According to r2SCAN, F on O's site in cubic Sc2O3 [Ia-3] (net spin 1 μB at charge 0 and 0 μB at charge -1) (remark: one charge would lose its carrier to a band; from an extrapolated curve; such values missed their lab check) has a relaxation energy (charge -1, from the geometry of charge 0) of 0.61 eV and a Huang Rhys factor (charge -1, from the geometry of charge 0) of 12. According to r2SCAN, interstitial W in zinc-blende GaAs [F-43m] (net spin 2 μB at charge +2 and 1 μB at charge +1) (remark: such values missed their lab check) has a relaxation energy (charge +2, from the geometry of charge +1) of 0.16 eV, a Huang Rhys factor (charge +2, from the geometry of charge +1) of 13, an effective phonon energy (charge +2, along the +2/+1 configuration coordinate) of 11 meV, a relaxation energy (charge +1, from the geometry of charge +2) of 0.17 eV, a Huang Rhys factor (charge +1, from the geometry of charge +2) of 12 and an effective phonon energy (charge +1, along the +2/+1 configuration coordinate) of 13 meV. According to DD-r2SCAN, Cd on Ga's site next to Zn on Ga's site in wurtzite GaN [P63mc] (net spin 1 μB at charge -1 and 0 μB at charge -2, in a metastable form at charge -2) (remark: the pair isn't bound at some charges; such values missed their lab check) has a relaxation energy (charge -1, from the geometry of charge -2) of 0.41 eV, a Huang Rhys factor (charge -1, from the geometry of charge -2) of 9.3, an effective phonon energy (charge -1, along the -1/-2 configuration coordinate) of 34 meV, a relaxation energy (charge -2, from the geometry of charge -1) of 0.48 eV, a Huang Rhys factor (charge -2, from the geometry of charge -1) of 10 and an effective phonon energy (charge -2, along the -1/-2 configuration coordinate) of 39 meV. At the DD-RSH-CAM level, interstitial phosphorus in sapphire (Al2O3) (remark: a lower state may be missing; this method missed its lab check on levels) shows a relaxation energy (electron capture at charge +4) of 2.14 eV, a mean phonon energy (electron capture at charge +4) of 98 meV, a lower bound on the Huang Rhys factor (electron capture at charge +4) of 21.9, a classical barrier to nonradiative capture (electron capture at charge +4) of 2.32 eV and an emission peak if radiative (electron capture at charge +4) of 4.46 eV. According to r2SCAN, Zn on Ga's site next to a vacancy of Ga in InGaZnO4 [P2/m] (with its cations ordered, net spin 4 μB at charge +2 and 3 μB at charge +1) (remark: the same atoms are lower as another defect; one charge would lose its carrier to a band; depends on the cell's size; from an extrapolated curve; such values missed their lab check) has a relaxation energy (charge +2, from the geometry of charge +1) of 0.32 eV and a Huang Rhys factor (charge +2, from the geometry of charge +1) of 9.4. According to HISS, a phosphorus dopant on a silicon site in tetragonal ZrSiO4 [I41/amd] (N↑ − N↓ equivalent to 0 μB at q = +1 and 1 μB at q = 0) (remark: one charge is never the lowest (negative U); such values missed their lab check) has a relaxation energy (charge +1, from the geometry of charge 0) of 0.96 eV, a Huang Rhys factor (charge +1, from the geometry of charge 0) of 15, an effective phonon energy (charge +1, along the +1/0 configuration coordinate) of 56 meV, a relaxation energy (charge 0, from the geometry of charge +1) of 0.90 eV, a Huang Rhys factor (charge 0, from the geometry of charge +1) of 14 and an effective phonon energy (charge 0, along the +1/0 configuration coordinate) of 54 meV. According to HSE06, a pair made of an indium vacancy defect and a gallium dopant on an indium site in bixbyite In2O3 (on In bonded to 6 O at 2.19 Å on average and In bonded to 6 O at 2.19 Å on average, magnetization 1 μB per cell at charge -2 and 0 μB per cell at charge -3, not the lowest-energy form at charge -3) (remark: one charge is never the lowest (negative U); such values missed their lab check) has a relaxation energy (charge -2, from the geometry of charge -3) of 1.09 eV, a Huang Rhys factor (charge -2, from the geometry of charge -3) of 36, an effective phonon energy (charge -2, along the -2/-3 configuration coordinate) of 27 meV, a relaxation energy (charge -3, from the geometry of charge -2) of 1.32 eV, a Huang Rhys factor (charge -3, from the geometry of charge -2) of 39 and an effective phonon energy (charge -3, along the -2/-3 configuration coordinate) of 31 meV. According to r2SCAN, Al on N's site in wurtzite AlN [P63mc] (net spin 2 μB at charge 0 and 1 μB at charge -1) (remark: such values missed their lab check) has a relaxation energy (charge 0, from the geometry of charge -1) of 0.67 eV, a Huang Rhys factor (charge 0, from the geometry of charge -1) of 13, an effective phonon energy (charge 0, along the 0/-1 configuration coordinate) of 41 meV, a relaxation energy (charge -1, from the geometry of charge 0) of 0.66 eV, a Huang Rhys factor (charge -1, from the geometry of charge 0) of 13 and an effective phonon energy (charge -1, along the 0/-1 configuration coordinate) of 41 meV. According to DD-r2SCAN, a pair made of an oxygen vacancy defect and a sulfur dopant on an oxygen site in β-Ga2O3 [C2/m] (on O bonded to 3 Ga at 1.91 Å on average and O bonded to 3 Ga at 1.91 Å on average, magnetization 0 μB per cell at charge +2 and 1 μB per cell at charge +1, not the lowest-energy form at charge +2) (remark: one charge is never the lowest (negative U); from an extrapolated curve; such values missed their lab check) has a relaxation energy (charge +1, from the geometry of charge +2) of 1.85 eV. At the r2SCAN level, a phosphorus dopant on a silicon site in orthorhombic Si2N2O [Cmc21] (overall spin moment 1 μB when the defect charge is -2, 0 μB when it is -3, metastable arrangement when it is -2) (remark: it has rearranged away from the named sites; one charge is never the lowest (negative U); such values missed their lab check) shows a relaxation energy (charge -2, from the geometry of charge -3) of 1.12 eV, a Huang Rhys factor (charge -2, from the geometry of charge -3) of 28, an effective phonon energy (charge -2, along the -2/-3 configuration coordinate) of 33 meV, a relaxation energy (charge -3, from the geometry of charge -2) of 1.11 eV, a Huang Rhys factor (charge -3, from the geometry of charge -2) of 26 and an effective phonon energy (charge -3, along the -2/-3 configuration coordinate) of 35 meV. According to r2SCAN, Mg on Si's site next to Si on C's site in 4H-SiC [P63mc] (on the hexagonal site of Si and the quasi-cubic site of C, net spin 2 μB at charge +2 and 1 μB at charge +1, in a metastable form at charge +2) (remark: it has rearranged away from the named sites; one charge is never the lowest (negative U); such values missed their lab check) has a relaxation energy (charge +2, from the geometry of charge +1) of 0.50 eV, a Huang Rhys factor (charge +2, from the geometry of charge +1) of 15, an effective phonon energy (charge +2, along the +2/+1 configuration coordinate) of 28 meV, a relaxation energy (charge +1, from the geometry of charge +2) of 0.69 eV, a Huang Rhys factor (charge +1, from the geometry of charge +2) of 20 and an effective phonon energy (charge +1, along the +2/+1 configuration coordinate) of 32 meV. According to r2SCAN, Pt on Sn's site in rutile SnO2 [P42/mnm] (net spin 1 μB at charge +1 and 0 μB at charge 0) (remark: such values missed their lab check) has a relaxation energy (charge +1, from the geometry of charge 0) of 0.56 eV, a Huang Rhys factor (charge +1, from the geometry of charge 0) of 10, an effective phonon energy (charge +1, along the +1/0 configuration coordinate) of 44 meV, a relaxation energy (charge 0, from the geometry of charge +1) of 0.62 eV, a Huang Rhys factor (charge 0, from the geometry of charge +1) of 11 and an effective phonon energy (charge 0, along the +1/0 configuration coordinate) of 48 meV. At the r2SCAN level, the oxygen self-interstitial in HfZrO4 [Pc] (overall spin moment 0 μB when the defect charge is +2, 1 μB when it is +1, metastable arrangement when it is +2) (remark: one charge is never the lowest (negative U); one charge would lose its carrier to a band; from an extrapolated curve; such values missed their lab check) shows a relaxation energy (charge +2, from the geometry of charge +1) of 1.02 eV. At the DD-r2SCAN level, a technetium dopant on a silicon site in beta-Si3N4 [P63/m] (N↑ − N↓ equivalent to 1 μB at q = 0 and 0 μB at q = -1) (remark: such values missed their lab check) shows a relaxation energy (charge 0, from the geometry of charge -1) of 0.68 eV, a Huang Rhys factor (charge 0, from the geometry of charge -1) of 12, an effective phonon energy (charge 0, along the 0/-1 configuration coordinate) of 45 meV, a relaxation energy (charge -1, from the geometry of charge 0) of 0.70 eV, a Huang Rhys factor (charge -1, from the geometry of charge 0) of 12 and an effective phonon energy (charge -1, along the 0/-1 configuration coordinate) of 46 meV. At the HISS level, a pair made of an oxygen vacancy defect and a carbon dopant on an oxygen site in baddeleyite-type HfO2 (on O bonded to 4 Hf at 2.20 Å on average and O bonded to 3 Hf at 2.08 Å on average, magnetization 0 μB per cell at charge +2 and 1 μB per cell at charge +1, not the lowest-energy form at charge +1) (remark: it has rearranged away from the named sites; one charge is never the lowest (negative U); such values missed their lab check) shows a relaxation energy (charge +2, from the geometry of charge +1) of 1.52 eV and a relaxation energy (charge +1, from the geometry of charge +2) of 1.23 eV. According to HSE06, a boron dopant on a germanium site in quartz-type GeO2 (overall spin moment 2 μB when the defect charge is +1, 1 μB when it is 0, metastable arrangement when it is +1) (remark: the same atoms are lower as another defect; from an extrapolated curve; such values missed their lab check) has a relaxation energy (charge +1, from the geometry of charge 0) of 1.03 eV and a Huang Rhys factor (charge +1, from the geometry of charge 0) of 29. According to r2SCAN, Sn on Si's site next to interstitial Ni in diamond cubic Si [Fd-3m] (net spin 1 μB at charge +1 and 0 μB at charge 0) (remark: the pair isn't bound at some charges; one charge would lose its carrier to a band; depends on the cell's size; such values missed their lab check) has a relaxation energy (charge +1, from the geometry of charge 0) of 0.04 eV, a Huang Rhys factor (charge +1, from the geometry of charge 0) of 3.1, an effective phonon energy (charge +1, along the +1/0 configuration coordinate) of 12 meV, a relaxation energy (charge 0, from the geometry of charge +1) of 0.05 eV, a Huang Rhys factor (charge 0, from the geometry of charge +1) of 3.7 and an effective phonon energy (charge 0, along the +1/0 configuration coordinate) of 13 meV. According to DD-r2SCAN, Au on C's site in C [Fd-3m] (net spin 2 μB at charge -1 and 1 μB at charge -2) (remark: such values missed their lab check) has a relaxation energy (charge -1, from the geometry of charge -2) of 0.16 eV, a Huang Rhys factor (charge -1, from the geometry of charge -2) of 5.5, an effective phonon energy (charge -1, along the -1/-2 configuration coordinate) of 29 meV, a relaxation energy (charge -2, from the geometry of charge -1) of 0.15 eV, a Huang Rhys factor (charge -2, from the geometry of charge -1) of 5.0 and an effective phonon energy (charge -2, along the -1/-2 configuration coordinate) of 30 meV. At the DD-r2SCAN level, interstitial H in zinc-blende GaP [F-43m] (net spin 0 μB at charge +1 and 1 μB at charge 0, in a metastable form at charge 0) (remark: one charge is never the lowest (negative U); such values missed their lab check) shows a relaxation energy (charge +1, from the geometry of charge 0) of 0.38 eV, a Huang Rhys factor (charge +1, from the geometry of charge 0) of 14, an effective phonon energy (charge +1, along the +1/0 configuration coordinate) of 26 meV, a relaxation energy (charge 0, from the geometry of charge +1) of 0.21 eV, a Huang Rhys factor (charge 0, from the geometry of charge +1) of 9.6 and an effective phonon energy (charge 0, along the +1/0 configuration coordinate) of 20 meV. According to HISS, Fe on Al's site in rhombohedral LaAlO3 [R-3c] (net spin 4 μB at charge +1 and 5 μB at charge 0) (remark: such values missed their lab check) has a relaxation energy (charge +1, from the geometry of charge 0) of 1.17 eV, a Huang Rhys factor (charge +1, from the geometry of charge 0) of 23, an effective phonon energy (charge +1, along the +1/0 configuration coordinate) of 44 meV, a relaxation energy (charge 0, from the geometry of charge +1) of 1.47 eV, a Huang Rhys factor (charge 0, from the geometry of charge +1) of 29 and an effective phonon energy (charge 0, along the +1/0 configuration coordinate) of 46 meV. At the HSE06 level, a pair made of interstitial hydrogen and a tin dopant on a silicon site in α-quartz SiO2 [P3221] (N↑ − N↓ equivalent to 1 μB at q = 0 and 0 μB at q = -1) (remark: it has rearranged away from the named sites; such values missed their lab check) shows a relaxation energy (charge 0, from the geometry of charge -1) of 1.44 eV, a Huang Rhys factor (charge 0, from the geometry of charge -1) of 46, an effective phonon energy (charge 0, along the 0/-1 configuration coordinate) of 26 meV, a relaxation energy (charge -1, from the geometry of charge 0) of 1.82 eV, a Huang Rhys factor (charge -1, from the geometry of charge 0) of 58 and an effective phonon energy (charge -1, along the 0/-1 configuration coordinate) of 27 meV. At the HSE06 level, a nitrogen dopant on an oxygen site in A-type La2O3 (N↑ − N↓ equivalent to 1 μB at q = +2 and 0 μB at q = +1) (remark: one charge is never the lowest (negative U); such values missed their lab check) shows a relaxation energy (charge +2, from the geometry of charge +1) of 1.29 eV, a Huang Rhys factor (charge +2, from the geometry of charge +1) of 43, an effective phonon energy (charge +2, along the +2/+1 configuration coordinate) of 26 meV, a relaxation energy (charge +1, from the geometry of charge +2) of 1.24 eV, a Huang Rhys factor (charge +1, from the geometry of charge +2) of 44 and an effective phonon energy (charge +1, along the +2/+1 configuration coordinate) of 24 meV. According to HSE06, a lanthanum dopant on a hafnium site in tetragonal HfSiO4 [I41/amd] (N↑ − N↓ equivalent to 2 μB at q = +1 and 1 μB at q = 0) (remark: such values missed their lab check) has a relaxation energy (charge +1, from the geometry of charge 0) of 0.66 eV, a Huang Rhys factor (charge +1, from the geometry of charge 0) of 17, an effective phonon energy (charge +1, along the +1/0 configuration coordinate) of 26 meV and an effective phonon energy (charge 0, along the +1/0 configuration coordinate) of 30 meV. According to HISS, a pair made of a vacancy and boron at a substitutional site in diamond-cubic Ge (N↑ − N↓ equivalent to 0 μB at q = -1 and 1 μB at q = -2) (remark: the spin is unsure; the pair isn't bound at some charges; such values missed their lab check) has a relaxation energy (charge -1, from the geometry of charge -2) of 0.09 eV, a Huang Rhys factor (charge -1, from the geometry of charge -2) of 9.3, an effective phonon energy (charge -1, along the -1/-2 configuration coordinate) of 10 meV, a relaxation energy (charge -2, from the geometry of charge -1) of 0.12 eV, a Huang Rhys factor (charge -2, from the geometry of charge -1) of 11 and an effective phonon energy (charge -2, along the -1/-2 configuration coordinate) of 11 meV. According to HSE06, a germanium dopant on an yttrium site in cubic Y2O3 (6-fold O-coordinated Y site, mean distance 2.28 Å, total magnetic moment 1 μB for q = -2 and 0 μB for q = -3) (remark: such values missed their lab check) has a relaxation energy (charge -2, from the geometry of charge -3) of 0.92 eV, a Huang Rhys factor (charge -2, from the geometry of charge -3) of 22, an effective phonon energy (charge -2, along the -2/-3 configuration coordinate) of 34 meV, a relaxation energy (charge -3, from the geometry of charge -2) of 0.90 eV, a Huang Rhys factor (charge -3, from the geometry of charge -2) of 22 and an effective phonon energy (charge -3, along the -2/-3 configuration coordinate) of 34 meV. According to r2SCAN, a cadmium dopant on a zirconium site in baddeleyite (ZrO2) (N↑ − N↓ equivalent to 1 μB at q = +1 and 0 μB at q = 0) (remark: the same atoms are lower as another defect; from an extrapolated curve; such values missed their lab check) has a relaxation energy (charge +1, from the geometry of charge 0) of 0.64 eV and a Huang Rhys factor (charge +1, from the geometry of charge 0) of 16. At the HSE06 level, F on O's site in wurtzite BeO [P63mc] (net spin 0 μB at charge -1 and 1 μB at charge -2) (remark: one charge is never the lowest (negative U); such values missed their lab check) shows a relaxation energy (charge -1, from the geometry of charge -2) of 1.94 eV, a Huang Rhys factor (charge -1, from the geometry of charge -2) of 26, an effective phonon energy (charge -1, along the -1/-2 configuration coordinate) of 68 meV, an effective phonon energy (charge -2, along the -1/-2 configuration coordinate) of 63 meV and an emission width at 0 K (hole capture at charge -2) of 0.86 eV. At the DD-r2SCAN level, a copper dopant on a titanium site in rutile (TiO2) (N↑ − N↓ equivalent to 2 μB at q = -1 and 1 μB at q = -2) (remark: depends on the cell's size; such values missed their lab check) shows a relaxation energy (charge -1, from the geometry of charge -2) of 0.81 eV, a Huang Rhys factor (charge -1, from the geometry of charge -2) of 25, an effective phonon energy (charge -1, along the -1/-2 configuration coordinate) of 25 meV, a relaxation energy (charge -2, from the geometry of charge -1) of 0.81 eV, a Huang Rhys factor (charge -2, from the geometry of charge -1) of 24 and an effective phonon energy (charge -2, along the -1/-2 configuration coordinate) of 25 meV. According to DD-r2SCAN, interstitial hydrogen in B1 MgO (N↑ − N↓ equivalent to 1 μB at q = 0 and 0 μB at q = -1) (remark: one charge is never the lowest (negative U); such values missed their lab check) has a relaxation energy (charge 0, from the geometry of charge -1) of 2.01 eV, a Huang Rhys factor (charge 0, from the geometry of charge -1) of 30, an effective phonon energy (charge 0, along the 0/-1 configuration coordinate) of 63 meV, a relaxation energy (charge -1, from the geometry of charge 0) of 2.27 eV, a Huang Rhys factor (charge -1, from the geometry of charge 0) of 32 and an effective phonon energy (charge -1, along the 0/-1 configuration coordinate) of 68 meV. According to DD-r2SCAN, a beryllium dopant on a boron site in h-BN [P63/mmc] (N↑ − N↓ equivalent to 1 μB at q = 0 and 0 μB at q = -1) (remark: such values missed their lab check) has a relaxation energy (charge 0, from the geometry of charge -1) of 0.42 eV, a Huang Rhys factor (charge 0, from the geometry of charge -1) of 3.1, an effective phonon energy (charge 0, along the 0/-1 configuration coordinate) of 119 meV, a relaxation energy (charge -1, from the geometry of charge 0) of 0.51 eV, a Huang Rhys factor (charge -1, from the geometry of charge 0) of 3.5 and an effective phonon energy (charge -1, along the 0/-1 configuration coordinate) of 137 meV.